Computed values

We ran r2SCAN+rVV10 and r2SCAN on PdSeO3 (space group P21/m) and found that its dominant Raman mode frequency is 280 1/cm, its area % of the strongest Raman peak is 29, its absolute Raman scattering efficiency of the strongest line is 1100 ×10⁻⁹ per cm per sr, its Raman scattering efficiency integrated over the whole spectrum is 3900 ×10⁻⁹ per cm per sr and its average electronic contribution to the dielectric constant is 4.82.
We ran r²SCAN on ordered Ba0.5Ca1.5Si5O3N6 (space group P1) and found that its dominant Raman mode frequency is 73 1/cm, its area % of the strongest Raman peak is 5, its absolute Raman scattering efficiency of the strongest line is 7.4 ×10⁻⁹ per cm per sr, its Raman scattering efficiency integrated over the whole spectrum is 130 ×10⁻⁹ per cm per sr and its average electronic contribution to the dielectric constant is 3.66.
When BaSr3Zr4O12 (space group Pm) is calculated with r²SCAN, the dominant Raman mode frequency is 132 1/cm, the area % of the strongest Raman peak is 12, the absolute Raman scattering efficiency of the strongest line is 23 ×10⁻⁹ per cm per sr, the Raman scattering efficiency integrated over the whole spectrum is 190 ×10⁻⁹ per cm per sr and the average electronic contribution to the dielectric constant is 4.31.
We ran r²SCAN on AgAlGeO4 (space group I-4) and found that its dominant Raman mode frequency is 423 1/cm, its area % of the strongest Raman peak is 51, its absolute Raman scattering efficiency of the strongest line is 110 ×10⁻⁹ per cm per sr, its Raman scattering efficiency integrated over the whole spectrum is 220 ×10⁻⁹ per cm per sr and its average electronic contribution to the dielectric constant is 3.05.
We ran r2SCAN+rVV10 and r2SCAN on Sr3In2P4 (space group Pnnm) and found that its dominant Raman mode frequency is 309 1/cm, its area % of the strongest Raman peak is 20, its absolute Raman scattering efficiency of the strongest line is 1200 ×10⁻⁹ per cm per sr, its Raman scattering efficiency integrated over the whole spectrum is 6200 ×10⁻⁹ per cm per sr and its average electronic contribution to the dielectric constant is 8.45.
We ran r²SCAN on Ag2Nb4O11 (space group Cc) and found that its dominant Raman mode frequency is 605 1/cm, its area % of the strongest Raman peak is 11, its absolute Raman scattering efficiency of the strongest line is 830 ×10⁻⁹ per cm per sr, its Raman scattering efficiency integrated over the whole spectrum is 7900 ×10⁻⁹ per cm per sr and its average electronic contribution to the dielectric constant is 6.09.
When ordered Hf0.5Zr0.5O2 (space group P-1) is calculated with r²SCAN, the dominant Raman mode frequency is 480 1/cm, the area % of the strongest Raman peak is 18, the absolute Raman scattering efficiency of the strongest line is 120 ×10⁻⁹ per cm per sr, the Raman scattering efficiency integrated over the whole spectrum is 670 ×10⁻⁹ per cm per sr and the average electronic contribution to the dielectric constant is 4.70.
We ran r²SCAN on BaSrY4O8 (space group Pmc21) and found that its dominant Raman mode frequency is 401 1/cm, its area % of the strongest Raman peak is 9, its absolute Raman scattering efficiency of the strongest line is 19 ×10⁻⁹ per cm per sr, its Raman scattering efficiency integrated over the whole spectrum is 200 ×10⁻⁹ per cm per sr and its average electronic contribution to the dielectric constant is 3.93.
We ran r²SCAN on CdAl4As4S (space group R3m) and found that its dominant Raman mode frequency is 357 1/cm, its area % of the strongest Raman peak is 30, its absolute Raman scattering efficiency of the strongest line is 260 ×10⁻⁹ per cm per sr, its Raman scattering efficiency integrated over the whole spectrum is 860 ×10⁻⁹ per cm per sr and its average electronic contribution to the dielectric constant is 7.67.
When SrGeS2 (space group Pm) is calculated with r²SCAN, the dominant Raman mode frequency is 125 1/cm, the area % of the strongest Raman peak is 35, the absolute Raman scattering efficiency of the strongest line is 7900 ×10⁻⁹ per cm per sr, the Raman scattering efficiency integrated over the whole spectrum is 22000 ×10⁻⁹ per cm per sr and the average electronic contribution to the dielectric constant is 7.92.
When Sb2OSeS (space group C2/m) is calculated with r2SCAN+rVV10 and r2SCAN, the dominant Raman mode frequency is 326 1/cm, the area % of the strongest Raman peak is 26, the absolute Raman scattering efficiency of the strongest line is 6300 ×10⁻⁹ per cm per sr, the Raman scattering efficiency integrated over the whole spectrum is 24000 ×10⁻⁹ per cm per sr and the average electronic contribution to the dielectric constant is 9.25.
When Ag2CuVTe4 (space group P-42m) is calculated with r2SCAN+rVV10 and r2SCAN, the dominant Raman mode frequency is 153 1/cm, the area % of the strongest Raman peak is 50, the absolute Raman scattering efficiency of the strongest line is 13000 ×10⁻⁹ per cm per sr, the Raman scattering efficiency integrated over the whole spectrum is 27000 ×10⁻⁹ per cm per sr and the average electronic contribution to the dielectric constant is 9.07.
We ran r2SCAN+rVV10 and r2SCAN on Al2Te2Se (space group Imm2) and found that its dominant Raman mode frequency is 106 1/cm, its area % of the strongest Raman peak is 45, its absolute Raman scattering efficiency of the strongest line is 2400 ×10⁻⁹ per cm per sr, its Raman scattering efficiency integrated over the whole spectrum is 5400 ×10⁻⁹ per cm per sr and its average electronic contribution to the dielectric constant is 6.44.
We ran r2SCAN+rVV10 and r2SCAN on Ba4As2S (space group I-42d) and found that its dominant Raman mode frequency is 116 1/cm, its area % of the strongest Raman peak is 39, its absolute Raman scattering efficiency of the strongest line is 1800 ×10⁻⁹ per cm per sr, its Raman scattering efficiency integrated over the whole spectrum is 4600 ×10⁻⁹ per cm per sr and its average electronic contribution to the dielectric constant is 7.48.
We ran r²SCAN on SrHCl (space group P4/nmm) and found that its dominant Raman mode frequency is 912 1/cm, its area % of the strongest Raman peak is 36, its absolute Raman scattering efficiency of the strongest line is 44 ×10⁻⁹ per cm per sr, its Raman scattering efficiency integrated over the whole spectrum is 130 ×10⁻⁹ per cm per sr and its average electronic contribution to the dielectric constant is 3.33.
We ran r²SCAN on CaMoO4 (space group I41/amd) and found that its dominant Raman mode frequency is 946 1/cm, its area % of the strongest Raman peak is 35, its absolute Raman scattering efficiency of the strongest line is 220 ×10⁻⁹ per cm per sr, its Raman scattering efficiency integrated over the whole spectrum is 640 ×10⁻⁹ per cm per sr and its average electronic contribution to the dielectric constant is 3.22.
We ran r²SCAN on Sr6YSc(BO3)6 (space group R-3) and found that its dominant Raman mode frequency is 336 1/cm, its area % of the strongest Raman peak is 13, its absolute Raman scattering efficiency of the strongest line is 15 ×10⁻⁹ per cm per sr, its Raman scattering efficiency integrated over the whole spectrum is 120 ×10⁻⁹ per cm per sr and its average electronic contribution to the dielectric constant is 3.08.
When SrZnOS (space group Cmc21) is calculated with r²SCAN, the dominant Raman mode frequency is 55 1/cm, the area % of the strongest Raman peak is 19, the absolute Raman scattering efficiency of the strongest line is 33 ×10⁻⁹ per cm per sr, the Raman scattering efficiency integrated over the whole spectrum is 170 ×10⁻⁹ per cm per sr and the average electronic contribution to the dielectric constant is 4.24.
We ran r²SCAN on LiGaRh4O8 (space group F-43m) and found that its dominant Raman mode frequency is 578 1/cm, its area % of the strongest Raman peak is 42, its absolute Raman scattering efficiency of the strongest line is 2500 ×10⁻⁹ per cm per sr, its Raman scattering efficiency integrated over the whole spectrum is 5900 ×10⁻⁹ per cm per sr and its average electronic contribution to the dielectric constant is 6.56.
We ran r²SCAN on CuNbO3 (space group C2/m) and found that its dominant Raman mode frequency is 834 1/cm, its area % of the strongest Raman peak is 41, its absolute Raman scattering efficiency of the strongest line is 5300 ×10⁻⁹ per cm per sr, its Raman scattering efficiency integrated over the whole spectrum is 13000 ×10⁻⁹ per cm per sr and its average electronic contribution to the dielectric constant is 5.78.
When Heusler Cu2ZrAl (space group Fm-3m) is calculated with r²SCAN, the dominant Raman mode frequency is 136 1/cm.
We ran r²SCAN on orthorhombic CaHfO3 (space group Pnma) and found that its dominant Raman mode frequency is 446 1/cm, its area % of the strongest Raman peak is 17, its absolute Raman scattering efficiency of the strongest line is 30 ×10⁻⁹ per cm per sr, its Raman scattering efficiency integrated over the whole spectrum is 170 ×10⁻⁹ per cm per sr and its average electronic contribution to the dielectric constant is 4.09.
When BaNb2O6 (space group Pbam) is calculated with r²SCAN, the dominant Raman mode frequency is 714 1/cm, the area % of the strongest Raman peak is 24, the absolute Raman scattering efficiency of the strongest line is 730 ×10⁻⁹ per cm per sr, the Raman scattering efficiency integrated over the whole spectrum is 3000 ×10⁻⁹ per cm per sr and the average electronic contribution to the dielectric constant is 4.86.
When PN2H (space group P212121) is calculated with r²SCAN, the dominant Raman mode frequency is 545 1/cm, the area % of the strongest Raman peak is 28, the absolute Raman scattering efficiency of the strongest line is 170 ×10⁻⁹ per cm per sr, the Raman scattering efficiency integrated over the whole spectrum is 610 ×10⁻⁹ per cm per sr and the average electronic contribution to the dielectric constant is 3.53.